Computed values

Ag5Hg2Cl9 (C2/m) by HSE06 → computed E_gap 1.64 eV
Li3Fe2InO6 (C2/m) by r2SCAN+U → computed E_gap 2.41 eV
HgHfF6 (P42/mcm) by HSE06 → computed E_gap 5.41 eV
NaGaSe2 (I-42d), no spin by PBE → computed E_gap 1.74 eV